Calculated properties

| Crystal | Space group | Case | Method | Remark | Result |
|---|---|---|---|---|---|
| cubic CoFe | Fd-3m | - | r2SCAN | doubtful | electronic DOS in a window of about ±0.4 eV centered on the Fermi energy 0.750 states/eV per atom |
| Ni3Cu3Sn2 | Pmm2 | -1% uniaxial strain along [001] | PBEsol | - | longest Ni–neighbour distance in the first coordination sphere 2.743 Å; mean transverse normal strain 0.379 % |